H-terminated Si(110) (one H per surface Si atom), etch step H2O2(g) → H2O (near the surface, with no covalent bond to it) + O (on the site's own Si and its neighbour Si), with the surface's Si-Si (the named bond) parted (the first reaction of H2O2 near the Si-Si chain bond of (*Si)(*SiH)2SiH), simulation box with 1.25 nm² in-plane area by r²SCAN+rVV10 (remark: its k-points omit Γ, so the gap may be too wide) -> highest occupied level of the slab (before the step, relative to vacuum) -5.31 eV, lowest unoccupied level of the slab (before the step, relative to vacuum) -3.23 eV
AlN(10-10), with one OH on each top Al and one H on each top N, surface O atom (bonded to Al, and to Al of the adsorbate; 0.1 Å below the adsorbate-free surface's top heavy atom) beside intact adsorbed AlCl3, coverage 1.08 per nm² by r²SCAN on r²SCAN+rVV10 geometries (remark: the surface is metastable, as it has a lower form; a bond of the surface opens) -> Bader charge of O (ground state) -1.64 e, Bader charge of O (with the core hole, counting its charge) -0.91 e
GaN, Fe_Ga–Mg_Ga, charge -1, spin 5/2, about Cs symmetry, nucleus: Mg with 4 N at 2.03 to 2.05 Å, part of the defect, 3.16 Å from the atom with the most spin by DD-PBE0 on HSE06 geometries (remark: the sign means little, as η is near 1) -> quadrupole coupling eQVzz/h of ²⁵Mg -1.39 MHz
the reaction cyclo[CH(O)CH2CH2CHCHCH2CH2CH]* → cod* + O* on Ir(100), cod: 1,5-cyclooctadiene by harmonic transition-state theory on r²SCAN+rVV10//rev-vdW-DF2 (remark: the same calculation in rev-vdW-DF2 missed its lab check on barriers) -> log10 of the forward rate constant in s⁻¹ (200 °C) 4.0, log10 of the forward rate constant in s⁻¹ (300 °C) 5.6, log10 of the forward rate constant in s⁻¹ (400 °C) 6.8, log10 of the backward rate constant in s⁻¹ (300 °C, per site at unit coverages) 1.3
OH-terminated α-cristobalite SiO2(101) with 4.9 OH nm⁻² as single silanols, reaction O-Ge(OEt)3* + H2O → O-Ge(OH)(OEt)2* + EtOH (co-reactant's ligand exchange; following O-H* + Ge(OEt)4 → O-Ge(OEt)3* + EtOH; the grafted Ge is bonded to one O of the surface), simulation box cross-sectional area: 1.63 nm2 by HSE06-D3(BJ)//r²SCAN+rVV10 -> calculated gap of the thin slab with its surface states (before the step) 7.06 eV, highest occupied level of the slab (before the step, relative to vacuum) -8.11 eV, lowest unoccupied level of the slab (before the step, relative to vacuum) -1.05 eV, calculated gap of the thin slab with its surface states (at the transition state) 6.27 eV, calculated gap of the thin slab with its surface states (after the step, with any gaseous product gone) 6.69 eV, highest occupied level of the slab (after the step, with any gaseous product gone, relative to vacuum) -8.04 eV
reaction W(C6H6)2* + O* → W(C6H6)* + cyclo[CH(O)CHCHCHCHCH]* on W(110) by RPBE//rev-vdW-DF2 (remark: only an estimate, as no saddle converged) -> activation barrier from the separately adsorbed reactants 2.07 eV
Ru thermal ALD process CpRu(CO)2Et/NH3 on Ru(0001), doses: 10 Pa for 2 s then 100 Pa for 10 s, with 5 s purges by a mean-field microkinetic model on rev-vdW-DF2 (worse than guessing on published processes) (remark: this model missed its lab check; the model has no sink for the precursor's carbon, so any that stays limits growth; self-limited growth, with solid C favoured; the cycles swing, perhaps falsely, and their mean is taken) -> net Ru growth per cycle (400 °C) 0.75 atoms/nm²
amorphous oxide with a metal composition of In:Ga:Zn = 5:1:3, O atom (bonded to 2 In and 1 Zn; to 3 In and 1 Zn without the defect; 3.34 Å from the defect) at interstitial H (charge +1; as a hydroxyl; nearest metals In at 2.5 Å, Ga at 2.5 Å, Zn at 2.9 Å, In at 2.9 Å and In at 3.1 Å) by r2SCAN (remark: such values missed their lab check; a learned potential made the glass; includes a lasting rearrangement of the glass) -> quadrupole coupling C_Q of ¹⁷O 4.90 MHz, field-gradient asymmetry η 0.62
H_i defect in amorphous In-Si-Zn oxide, cation ratio In:Si:Zn = 3:1:2, structure 2, 145 atoms per cell, EF = EC, μ = ½E(H2) by HSE06 (remark: a learned potential made the glass; not checked against measurements) -> formation energy at the most stable site (charge +1) -1.03 eV, formation energy at the most stable site (charge -1, counting only the hydride at -1) 0.39 eV
oxygen interstitial near the heterointerface of an amorphous HfO2 film on amorphous InGaZnO4, 3.2 Å into the amorphous HfO2 from interface 2, bonded to 1 Hf + 1 O at charge +2, bonded to 1 Ga + 2 In + 1 Zn at charge -2 by r2SCAN (remark: one site in one model; the defect moves or rebonds away from this site; not converged with the cell's size; its depth differs with its charge; the same calculation in HSE06 missed its lab check) -> effective correlation energy U (charge -1) -1.56 eV
trigonal Ni2Al3 in P-3m1, diffusion of interstitial fluorine by r2SCAN (remark: not checked against measurements; the barrier within one plane is at rougher settings; one hop wasn't confirmed by a DFT saddle, so a barrier may be higher; reaching this path from the most stable site may cost more) -> migration barrier for diffusion within the (001) plane (without zero-point energy) 1.18 eV, migration barrier for diffusion within the (001) plane (with zero-point energy) 1.15 eV
HfO2 with an interfacial layer of SiO2 on Si0.5Ge0.5(001) strained to match silicon, Hf atom (bonded to 6 O at 1.98 to 2.36 Å; 3.7 Å into the amorphous HfO2 from the SiO2/HfO2 interface nearest the channel's lower face) in a stack by HSE06 ΔSCF (remark: atoms' shifts narrowly missed their lab check; one small model of the interface; the alloy is an ordered stand-in; a final state kept from drawing electrons into an empty level; the frozen core made Hf's shifts 21% too large in test molecules) -> core-level Hf 4f binding-energy shift (relative to the mean line inside the amorphous HfO2) -0.23 eV